the reaction cyclo[CH(O)CHCH2CH2CHCH]* → chd* + O* on Ir(211), chd: 1,3-cyclohexadiene
functional: rev-vdW-DF2
remark: this method missed its lab check
barrier height from the adsorbed reactant to the transition state: 0.92 eV

the reaction Ti(NH)Cl2* → Ti(HCl)NCl* on N/Ti-terminated TiN(100)
functional: optB88-vdW//rev-vdW-DF2
remark: the same calculation in rev-vdW-DF2 missed its lab check
barrier height from the adsorbed reactant to the transition state: 3.00 eV

a free-standing (001) film of 6 cation layers cut from polar orthorhombic (Pca21) HfO2, polar axis c, with 2 × (O added as a peroxide) on each face per 26 Å² cell, faces named by its polarization as cut
functional: r2SCAN+rVV10
remark: not checked against measurements; the film left that phase as it relaxed, and what it became depends on the search; rough, as the bare film leaves this phase
energy of the peroxide-bearing film minus that of the bare film and the O2 consumed, per added O: 0.261 eV

gas-phase dissociation dmp⁺ (rearranged) → CH2NMe2⁺ + C2H4, parent molecule: 3-dimethylaminopropyl radical
functional: ωB97M-V//ωB97X-D3(BJ)
remark: not checked against measurements
D(0 K): 1.17 eV